First-principles data

## Hg0.125Zn0.875S0.125Se0.875/ZnSSe (87.5% Se), pseudomorphic on GaAs(001)
HSE06 with spin–orbit coupling results
electron barrier from the first layer into the second: 0.317 eV
hole barrier from the first layer into the second: 0.118 eV
calculated first layer's gap: 1.93 eV
calculated second layer's gap: 2.36 eV

## In0.5Ga0.5As0.5Sb0.5/In0.3125Al0.5Ga0.1875As on InP(001)
HSE06 with spin–orbit coupling results
electron barrier from the first layer into the second: 0.237 eV
hole barrier from the first layer into the second: 0.752 eV
calculated first layer's gap: 0.409 eV
calculated second layer's gap: 1.40 eV

## Fm-3m KF(100) on Fm-3m CsF(100)
r²SCAN+rVV10 results
work of separation: 0.213 J/m²
shortest distance across: 2.73 Å
interface dipole: 0.516 eV

## I41/amd Sn(100) on R-3m MoB2(10-14), fit 2
r²SCAN+rVV10 results
work of separation: 1.83 J/m²
shortest distance across: 2.41 Å
contact potential: -0.716 eV